Q: What does r²SCAN give for SrCO3 [R3m]?
A: The r2SCAN electronic dielectric constant is 2.71.

Q: What does r²SCAN give for Cs₂GeI₂Cl₄ [I4/mmm, No. 139]?
A: The r2SCAN electronic dielectric constant is 3.82.